DFT results

La5YO9 [P3m1], +6.75% shear strain between [0001] and [1-100]; r²SCAN (remark: doubtful); m_h* (harmonic average over directions) 3.630 m_e
Si2GeO6 [C222], -2% biaxial strain in the (001) plane; GGA-PBE (remark: doubtful); m_h* (harmonic average over directions) 2.480 m_e
trigonal ZnCdTe2 [P3m1, #156], -2.25% uniaxial strain along [11-20], other dimensions held; optB88-vdW; m_h* (harmonic average over directions) 0.206 m_e
tetragonal YAl2GaN4 [I4/mmm, #139]; GGA-PBE; m_h* (harmonic average over directions) 0.412 m_e
W3S5Se, sheet, +2.25% uniaxial strain along a shortest lattice vector; GGA-PBE; m_h* (harmonic average over directions) 2.065 m_e
tetragonal Hf2SnSiO8 [I-4m2, #119]; GGA-PBE; m_h* (harmonic average over directions) 3.572 m_e
W2SSe3, 2D form, +1% uniaxial strain in its plane, at right angles to a shortest lattice vector; GGA-PBE; m_h* (harmonic average over directions) 0.435 m_e; elastic strain energy 1.094 meV per atom; σ_2D (uniaxial, tensile positive) 1.167 N/m
monoclinic MgZn5O6 [Cm, #8], -0.75% biaxial strain in the (001) plane; GGA-PBEsol; m_h* (harmonic average over directions) 0.625 m_e; elastic strain energy 0.680 meV per atom; average in-plane stress (σ_xx + σ_yy)/2 (tensile > 0) -1.285 GPa